[r2SCAN] tetragonal FeAgOSe (space group #129): Bader volume averaged over Ag sites = 20.0 Å3, Bader volume averaged over Fe sites = 9.9 Å3, Bader volume averaged over O sites = 13.2 Å3, Bader volume averaged over Se sites = 24.9 Å3
[r2SCAN] orthorhombic Ag₄BrF₃ (space group #65): Bader volume averaged over Ag sites = 18.2 Å3, Bader volume averaged over Br sites = 24.3 Å3, Bader volume averaged over F sites = 12.5 Å3
[r2SCAN] tetragonal CuNiMg₂ (space group #123): Bader volume averaged over Mg sites = 5.6 Å3, Bader volume averaged over Ni sites = 23.4 Å3, Bader volume averaged over Cu sites = 23.2 Å3
[r²SCAN+U] tetragonal UGdLiF₈ (space group #82): Bader volume averaged over Li sites = 3.2 Å3, Bader volume averaged over Gd sites = 13.8 Å3, Bader volume averaged over U sites = 15.7 Å3, Bader volume averaged over F sites = 15.3 Å3
[r2SCAN] trigonal Sn₂AuPd (space group #164): Bader volume averaged over Pd sites = 19.6 Å3, Bader volume averaged over Au sites = 23.7 Å3, Bader volume averaged over Sn sites = 21.0 Å3
[r2SCAN] tetragonal Ni₄Mg₈Y (space group #139): Bader volume averaged over Y sites = 18.8 Å3, Bader volume averaged over Mg sites = 8.1 Å3, Bader volume averaged over Ni sites = 35.5 Å3
[r2SCAN] NiPdO (space group P4/mmm): Bader volume averaged over Ni sites = 9.6 Å3, Bader volume averaged over Pd sites = 16.5 Å3, Bader volume averaged over O sites = 8.6 Å3
[r2SCAN] tetragonal Ni₂CoTi₃ (space group #123): Bader volume averaged over Ti sites = 10.1 Å3, Bader volume averaged over Co sites = 16.3 Å3, Bader volume averaged over Ni sites = 16.9 Å3
[r2SCAN] monoclinic Fe₃CrAs₄ (space group #6): Bader volume averaged over Cr sites = 10.5 Å3, Bader volume averaged over Fe sites = 11.0 Å3, Bader volume averaged over As sites = 18.8 Å3
[r2SCAN] tetragonal Cu₄LaAs₃ (space group #123): Bader volume averaged over La sites = 22.1 Å3, Bader volume averaged over Cu sites = 13.3 Å3, Bader volume averaged over As sites = 21.4 Å3
[r2SCAN] tetragonal Au₃La₁₀As₈O₁₀ (space group #87): Bader volume averaged over La sites = 20.4 Å3, Bader volume averaged over Au sites = 26.3 Å3, Bader volume averaged over As sites = 27.5 Å3, Bader volume averaged over O sites = 15.4 Å3
[r2SCAN] monoclinic Au₈Ag₂Y (space group #12): Bader volume averaged over Y sites = 13.2 Å3, Bader volume averaged over Ag sites = 15.8 Å3, Bader volume averaged over Au sites = 19.5 Å3